| formula | space group | case | method | remark | energy of formation [eV] |
|---|---|---|---|---|---|
| BiFeO4 | I41md | neutral Bi_{Fe} center, 36 atoms per supercell, pure elements as reference | hybrid DFT (HSE06) | doubtful: it includes the strain energy of another functional's geometry | 5.45 |
| TlYSeTe | P-6m2 | neutral Se_{i} center, 32 atoms per supercell, pure elements as reference | hybrid DFT (HSE06) | - | 0.52 |
| CdPd5P | P4/mmm | neutral Pd_{Cd} center, 28 atoms per supercell, pure elements as reference | hybrid DFT (HSE06) | doubtful: it includes the strain energy of another functional's geometry | 1.69 |
| PtZrSe2Te2 | P-3m1 | neutral V_{Te} center, 24 atoms per supercell, pure elements as reference | rev-vdW-DF2 | - | 1.68 |
| Al2Ga3ScN6 | P-4m2 | neutral Ga_{Sc} center, 48 atoms per supercell, pure elements as reference | MACE-MPA-0 (machine-learned potential) | - | 1.78 |
| Pt8Mn | I4/mmm | neutral C_{i} center, Mn-rich limit, 27-atom supercell | MS-PBEl | doubtful: it includes the strain energy of another functional's geometry | 2.59 |
| TaRhO4 | P2/c | neutral Cu_{i} center, 48 atoms per supercell, pure elements as reference | hybrid DFT (HSE06) | doubtful: it includes the strain energy of another functional's geometry | 3.86 |
| Zn2MgO3 | Pmn21 | neutral Mg_{Zn} center (site 2 of 2), 48 atoms per supercell, pure elements as reference | SevenNet-l3i5 (machine-learned potential) | - | -2.33 |